Calculated properties

MoPt5Zn4 (P4/mmm)
functional: r2SCAN
L* (CIELAB colour): 83
a* value: 0.00
CIELAB b*: 8
chroma in the CIE L*a*b* colour space: 8

EuPt4B (P6/mmm)
functional: r2SCAN
average Bader charge of Eu: 1.52 e
average Bader charge of Pt: -0.46 e
average Bader charge of B: 0.34 e

MnH2P2O7 (C2/c)
functional: r2SCAN+U
shear modulus: 33.9 GPa
Young modulus: 86.1 GPa
Poisson's ratio (μ): 0.27
crystal density: 2.96 g/cm³
bulk modulus of elasticity: 59.2 GPa
universal anisotropy index (5G_V/G_R + K_V/K_R − 6): 0.99

C19H12BrN (P-1)
functional: HSE06
calculated direct band gap: 3.39 eV
calculated band gap with SOC: 3.37 eV

MoP2O7 (P21)
functional: r2SCAN+U
calculated slope of the minimum direct gap vs. ln(V/V_0): -1.42 eV
slope of ln(magnetic moment) vs. ln(volume): 0.09
bulk modulus of elasticity: 56.0 GPa

MgMnRh2 (P4/mmm)
functional: r2SCAN
electric field gradient V_zz at Mg: 0.04 ×10²¹ V/m²
electric field gradient asymmetry η at the magnesium nucleus: 0.17
absolute value of eQV_zz/h at the magnesium nucleus: 0.198 MHz
highest zero-field quadrupole resonance frequency of the Mg nuclei: 0.059 MHz
electric field gradient V_zz at Mn: -0.33 ×10²¹ V/m²
electric field gradient asymmetry η at the manganese nucleus: 0.65

SrBi2O6 (P63/mcm)
functional: r2SCAN
conduction-band effective mass: 0.47 m_0

Y5GeSi2 (I4/mcm)
functional: r2SCAN
local magnetic moment on Ge: -0.05 μB